DFT results

Formula, Method, Remark, Result
P4/nmm ZrSiSe(001) on Pm-3m CsBr(110), r2SCAN+rVV10 with HSE06 band edges, this method failed a lab check: a barrier's change between two metals on one substrate, Schottky barrier to the conduction band 3.99 eV; Schottky barrier to the valence band 1.57 eV
Fd-3m NdMg2 (111) contact on Pnma gadolinium aluminate (110), r2SCAN+rVV10 with HSE06 band edges, this method failed a lab check: a barrier's change between two metals on one substrate; 4f levels left out, Schottky barrier to the conduction band 2.45 eV; Schottky barrier to the valence band 4.39 eV
niobium disilicide on top of zinc telluride (001), r2SCAN with HSE06 band edges, this method failed a lab check: a barrier's change between two contacts on one III–V crystal; this method failed a lab check: a barrier's change between two nitrides or other such compounds on Si or Ge, Schottky barrier to the conduction band 1.39 eV; Schottky barrier to the valence band 0.57 eV
amorphous La0.9Y0.1O1.09N0.27/4H-SiC interface, r2SCAN with hybrid band edges, a learned potential made the glass; this method failed a lab check: barrier for electrons, ΔE_c (La0.9Y0.1O1.09N0.27 relative to 4H-SiC) -0.089 eV